Benchmark for NaCl-type YbS

### Static dielectric constant
| source | value | notes |
|---|---|---|
| HSEsol | 13.5 | calculated |
| DFT-HSE06 | 13 | calculated |
| r²SCAN0 | 11.9 | calculated |
| DFT-PBE | 12.04 | calculated |
| PBE0 | 12.8 | calculated |
| HSE06+D3 | 13 | calculated |
| B3LYP | 13.8 | calculated |
| expt. | 9.6 | 77 K |
| expt. | 9.5 | - |